Computed values

r²SCAN+rVV10 predicts that the reaction MoOCl4 → MoOCl3* + Cl* at a full inhibitor layer of bis(dimethylamino)dimethylsilane (bound by SiMe2(NMe2)2 → SiC6H17N2* + ½ H2; 2.0 per nm²), less one molecule per cell, on clean Mo(110) surface (1.54 nm² cell) has a shorter reacting Mo–Cl bond distance at the saddle point of 2.53 Å, a transition-state Mo-Cl distance of the reacting pairs, longer of the two of 2.80 Å and a r‡(Mo–Mo) of the reacting pair of 2.60 Å.
r²SCAN+rVV10 predicts that the reaction MoCl5 → MoCl4* + Cl* at a full inhibitor layer of 1,2-ethanedithiol (bound by ethanedithiol → C2H4* + 2 S* + H2; 2.0 per nm²), less one molecule per cell, on bare W(110) (1.48 nm² cell) (remark: the inhibitors move aside, over an unknown barrier) has a r‡(Mo–Cl) for the reacting atoms of 2.75 Å, a r‡(Mo–W) for the reacting atoms of 2.78 Å and a r‡(Cl–W) for the reacting atoms of 2.50 Å.